DFT results

1. Si, Ni substitutional, charge -1, spin 1/2, about Cs symmetry, nucleus: Si with 4 Si at 2.35 to 2.36 Å, 3.85 Å from the atom with the most spin, mean of 2 alike: DD-PBE0 on HSE06 geometries (remark: not the lowest state that a search found; the ground state is unsure) Voronoi spin population of the atom 0.038 electrons